We ran HSE06 on diffusion of interstitial La in alpha-quartz germanium oxide (P3_121) (path: the lowest for long-range travel along one line, charge +3) (remark: a rival form or path lies close; depends on the cell's size; not checked against measurements) and found that its lowest principal value of the elastic dipole difference, saddle point minus orientation-averaged ground state (positive = expansive) is -8.0 eV, its middle eigenvalue of ΔP = P_saddle − ⟨P_ground state⟩, with ⟨ ⟩ the average over orientations (positive for lattice expansion) is -1.5 eV and its highest principal value of the activation elastic dipole tensor (saddle point minus orientation-averaged ground state, positive for expansion) is 7.3 eV.